A Zn atom (neighbours O at 1.92, 1.99, 2.02 and 2.09 Å; nearest metal Ga at 2.84 Å) in a-InGaZnO$_4$ at a low density of 5.53 g/cm³ (defect-free, quenched sample 3) was studied in r2SCAN meta-GGA (remark: not checked against measurements; a learned potential made the glass), where its initial-state zinc 1s core-electron binding energy minus its mean value in the film without defects equals -0.04 eV.

Within RPBE on r2SCAN geometries, vacancy-mediated migration of nickel in cubic Cu (copper) (space group Fm$\bar{3}$m) (on Cu's site, paired with a vacancy of Cu) (remark: the same calculation in r2SCAN missed its lab check on differences between solutes) is found to have an activation energy of diffusion with equilibrium vacancies of 1.95 eV and an activation energy of diffusion at a fixed vacancy concentration of 0.99 eV.